Simulation summary

Compound & Space group & Method & Remark & Result \\
\hline
strontium lead titanium oxide (Sr₃PbTi₂O₉) & #164 & PBEsol & - & median optical excitation energy 6.260 eV; hole effective mass (harmonic mean over directions) 1.128 mₑ \\
MnGe₄Se₅ & #79 & LDA & not the ground state; doubtful: it includes the strain energy of another functional's geometry & enthalpy of formation -0.19 eV/atom \\